r2SCAN with HSE06 band edges run on CaSi deposited on ZnO(0001) (remark: this method failed its lab check) finished: n-type barrier height = -1.02 eV, p-type barrier height = 3.52 eV
DFT (r2SCAN) run on HfSi on c-BN(001) finished: interfacial energy γ = 2.49 J m-2
r2SCAN+rVV10 run on tetragonal AgTcO4(001) with a cubic Rh(100) overlayer (remark: this method failed a lab check: work of separation) finished: W_sep = 1.58 J m-2
DFT (r2SCAN) run on NbAl3 deposited on Si(110) finished: interfacial energy γ = 1.28 J m-2
r2SCAN+rVV10 with HSE06 band edges run on Au(001)–corundum-structured In2O3(0001) interface finished: n-type barrier height = 0.65 eV
r2SCAN+rVV10 run on Li(110)–TaN-terminated Ta2N(10−11) interface finished: W_sep = 2.16 J m-2, work of adhesion (capped at twice the metal surface energy) = 1.10 J m-2, θ_c = 0 °, interfacial spacing d = 1.44 Å
r2SCAN+rVV10 run on orthorhombic ZnAs(001) with an orthorhombic Ta3N5(001) overlayer finished: W_sep = 1.30 J m-2, shortest film–substrate distance = 1.96 Å, interface dipole (ID) = -0.97 eV
r2SCAN with hybrid band edges run on film of a-Mg0.6Ti0.4O1.4 on GaN (remark: a learned potential made the glass) finished: ΔE_v (barrier for holes from GaN into Mg0.6Ti0.4O1.4) = 1.359 eV
HSE06 with spin–orbit coupling run on GaSb/InAs heterostructure on In0.0625Al0.9375Sb(001) finished: conduction band discontinuity ΔE_c (positive if higher in InAs) = -0.789 eV, valence band discontinuity ΔE_v (positive if higher in GaSb) = 0.511 eV, calculated band gap E_g of GaSb = 0.417 eV, calculated band gap E_g of InAs = 0.139 eV; vs experimental value: the interface of GaSb with InAs: valence band offset = 0.51 eV (in size); the interface of InAs with GaSb: conduction band offset = 0.88 eV (GaSb's edge is the higher, 300 K)
DFT (r2SCAN) run on largely disordered Ba3Pt/a-Al2O3 gate stack, with 2 O/nm² at the interface (remark: a learned potential made the glass) finished: work function of the separated electrode = 2.462 eV, unrelaxed interfacial separation energy per unit area = 2.520 J m-2
HSE06 with r2SCAN's spin-orbit shift run on Sb2Te3/WSSe van der Waals heterostructure finished: calculated band gap E_g of WSSe = 1.904 eV, calculated band gap E_g of Sb2Te3 = 0.718 eV
r2SCAN+rVV10 with HSE06 band edges run on CuPd(110) on LiYF4(101) (scheelite structure) finished: n-type barrier height = 4.46 eV